Measurements on WO3 (P21/c) find a band gap of 2.8 eV (approximate). According to B3LYP, γ-tungstia (structure from r2SCAN relaxation) has a calculated band-gap energy of 3.29 eV. As measured, Ni2Si (Pnma) has a bulk modulus of 147 GPa (orthorhombic Pbnm, x-ray diffraction). At the revPBE level, delta-dinickel silicide shows a compression modulus of 181 GPa. At the r2SCANh level, orthorhombic CuGeO3 in Pmma (remark: in its own antiferromagnetic order) shows a magnetization M of 0.00 μB per atom. At the PBE+D3 level, monoclinic Rb3Nb2AsSe11 in Cc shows a length of lattice vector a of 14.986 angstrom, a unit cell dimension b of 13.174 angstrom, a c-axis lattice parameter of 9.929 angstrom and a unit cell parameter beta of 99.31 degrees.